ordered Hf$_{0.5}$Zr$_{0.25}$Ti$_{0.25}$O$_2$ [Pmm2], O-site N (site 6 of 8), 6.25% N
functional: GGA-PBE
lattice constant a: 3.961 Å
unit-cell edge length b: 4.002 Å
lattice constant c: 10.42 Å
average of the 3 shortest interatomic distances from the doping site: 2.141 Å
volume change per atom: 0.872 %

Ni$_2$B [I4/mcm]
functional: GGA-PBE
DOS near E$_F$ (about ±0.4 eV): 0.617 states/eV per atom

Ta2WCN2 [No. 6]
functional: DFT-LDA
calculated band gap E$_g$: 0.00 eV

wurtzite MgSe [P6$_3$mc]
functional: r²SCAN
heat of formation: -1.47 eV/atom
lab value: MgSe (phase not stated): formation enthalpy = -65.2 kcal/mol (298 K)